DFT results

| formula | symmetry | functional | result |
|---|---|---|---|
| V4Fe4Ir5 | I4/m | r2SCAN meta-GGA | magnetisation 0.55 T; spin polarisation at Fermi level -22 % |
| AlNiPt₄ | Cmmm, orthorhombic | r2SCAN meta-GGA | magnetisation 0.18 T; spin polarisation at Fermi level -22 % |
| Cu3MgFe2O8 | R-3m | r2SCAN+U | magnetisation 0.41 T; spin polarisation at Fermi level 100 % |
| Rb3Na2CuF9 | P-3m1 | r2SCAN meta-GGA | magnetisation 0.14 T; spin polarisation at Fermi level 0.0 % |
| MnRh₂W | P4/mmm, tetragonal | r2SCAN meta-GGA | magnetisation 0.54 T; spin polarisation at Fermi level -37 % |
| Gd₄InIr | F4̄3m, cubic | r2SCAN meta-GGA | magnetisation 0.25 T; spin polarisation at Fermi level 1 % |
| MgRhSc₄ | F4̄3m, cubic | r2SCAN meta-GGA | magnetisation 0.068 T; spin polarisation at Fermi level 22 % |
| Cr₂MnSe₄ | Fd3̄m, cubic | r2SCAN meta-GGA | magnetisation 0.85 T |
| CsF₆FePd | P312, trigonal | r2SCAN+U | magnetisation 0.20 T |
| F₆K₃Li₂ | Fmmm, orthorhombic | r2SCAN meta-GGA | magnetisation 0.074 T; spin polarisation at Fermi level -97 % |
| Co₆GeLa₁₂ | Im3̄, cubic | r2SCAN meta-GGA | magnetisation 0.013 T; spin polarisation at Fermi level -3 % |
| GaMn₂W | Fm3̄m, cubic | r2SCAN meta-GGA | magnetisation 1.09 T; spin polarisation at Fermi level -15 % |
| Co₆LaY | R3m, rhombohedral | r2SCAN meta-GGA | magnetisation 0.77 T; spin polarisation at Fermi level -48 % |
| Ag₃Br₆Cl₂Re | C2/m, monoclinic | r2SCAN+rVV10 | magnetisation 0.074 T; spin polarisation at Fermi level 96 % |
| As₂CdEu₂ | Cmc2₁, orthorhombic | r2SCAN+rVV10 | magnetisation 1.23 T; spin polarisation at Fermi level 100 % |
| Rb4NaHg3F12 | Im-3m | r2SCAN meta-GGA | magnetisation 0.032 T; spin polarisation at Fermi level -88 % |